{"formula": "β-ZrF₄ (100) surface", "case": "ligand transfer F* + Hhfac → hfac* + HF, which hands hfac to a top Zr atom (originally bonded to 6 F), 1.54 nm² cell", "xc": "r²SCAN+rVV10", "remark": "this method missed its lab check on barriers", "reaction barrier with respect to the adsorbed reactant [eV]": 0.60, "transition-state energy relative to the separated reactants [eV]": -0.84, "reverse barrier height referenced to the adsorbed products [eV]": 0.38, "overall barrier including desorption (largest rise from any state to a later one) [eV]": 0.81}